Computed values

At the DD-r²SCAN level, a pair made of substitutional calcium on the gallium site and substitutional chlorine on the oxygen site in monoclinic Ga2O3 (in its lowest form at each charge) (remark: the supercell may bias an open shell's anisotropy; not checked against measurements) shows a dE_f/dε_∥ ((001) biaxial strain, tension positive, charge state +1, EF = E_VBM) of -328 meV/% and a strain coefficient of the formation energy for uniaxial stress along [100], tension positive, charge state q = +1, EF = VBM of -65 meV/%.

At the one-shot HSE06 on r²SCAN+rVV10 orbitals and geometries level, the 7-cation-layer free-standing (100) slab of NaCl-type MgO (Fm-3m) (3×3 cell, bare, doped with 1 Zn for Mg per 79 Å² cell, dopants in the outermost cation layer) (remark: not checked against measurements; the k-mesh can miss a band edge) shows an IP (surface near the dopants) of 6.05 eV, an E_vac − E_VBM at the far surface of 5.98 eV, an electron affinity χ on the dopant side of 1.26 eV, an electron affinity (E_vac − EC), far face of 1.19 eV and a calculated electronic band gap (counting any surface states) of 4.79 eV.

According to DFT-r2SCAN, interstitial O near the interface of amorphous Al2O3 on bixbyite In2O3(001) (2.7 Å into the amorphous Al2O3 from interface 2, bonded to 1 Al + 1 In + 1 O at charge +2, bonded to 3 Al at charge -2, Fermi level at the VBM of bixbyite In2O3, against O2 molecules) (remark: one site in one model; the defect moves or rebonds away from this site; its depth differs with its charge; not checked against measurements) has a formation energy of the defect with charge q = -1 of 2.60 eV.

At the r²SCAN on HSE06 geometries level, Al on Ga's site next to Ca on Ga's site in wurtzite GaN (P63mc) (charge +1, spin 1, about C1 symmetry, nucleus: Al with 4 N at 1.85 to 1.91 Å, part of the defect, 4.0 Å from the atom with the most spin) (remark: the isotropic part lacks core polarization) shows an isotropic hyperfine parameter a for ²⁷Al of -2.23 MHz and an axial part b of the aluminum-27 hyperfine interaction (A∥ = A_iso + 2b) of 0.19 MHz.